CoPt₄Ni₃Si₈ in No. 6, neutral Co-on-Pt antisite (Co_Pt) (site 4 of 4), vs. pure elements, 32 atoms/cell | vdW-DF2 (remark: doubtful: it includes the strain energy of another functional's geometry) | formation energy: -0.60 eV
CdHg₅Te₆ in No. 156, neutral Te vacancy (V_Te) (site 4 of 6), vs. pure elements, 36 atoms/cell | TM (remark: doubtful: it includes the strain energy of another functional's geometry) | formation energy: 1.28 eV
LiCuIn₂S₄ in No. 82, neutral In-on-Cu antisite (In_Cu), vs. pure elements, 40 atoms/cell | PBEsol | formation energy: 1.60 eV
BaCaZnIn in No. 216, neutral Zn vacancy (V_Zn), vs. pure elements, 32 atoms/cell | SOGGA (remark: doubtful: it includes the strain energy of another functional's geometry) | formation energy: 0.44 eV
NbW₂AlN₄ in No. 6, neutral N vacancy (V_N) (site 1 of 4), vs. pure elements, 32 atoms/cell | r2SCAN | formation energy: 2.08 eV
Mg₂Cd₃Te₅ in No. 8, neutral Mg vacancy (V_Mg) (site 2 of 2), vs. pure elements, 30 atoms/cell | vdW-DF3-opt2 (remark: doubtful: it includes the strain energy of another functional's geometry) | formation energy: 3.63 eV
CoPdO3 in R-3, neutral O interstitial, 40-atom cell, from the pure elements | r2SCAN | formation energy: 2.50 eV
FrAgGeF6 in P312, neutral F interstitial, 27-atom cell, from the pure elements | r2SCAN | formation energy: -1.33 eV